Simulation summary

compound; case; method; remark; result
dried a-SiO2 substrate with strained Si exposed at the surface and free OH at 1.4 groups/nm²; reaction AsH3 → AsH2* + H* (opening one of the surface's Si-O bonds), A = 1.45 nm² per cell; ωB97M-V//r²SCAN+rVV10; "r2SCAN+rVV10 missed its lab check on barriers; one patch of a glass that a learned potential made; the slab has a lower form"; "activation barrier (from the adsorbed state) 1.33 eV; transition-state energy (relative to the separated reactants) 0.97 eV"
clean Si(001)-(2×1); reaction SnH4(g) → SnH3* + H* (dissociative adsorption) at the two atoms of one dimer (bare Si and bare Si), A = 2.36 nm² per surface cell; r²SCAN+rVV10; "this method missed its lab check on barriers; a barrierless path may exist"; "activation barrier (from the adsorbed state) 0.01 eV; transition-state energy (relative to the separated reactants) -0.69 eV; reverse barrier 1.91 eV"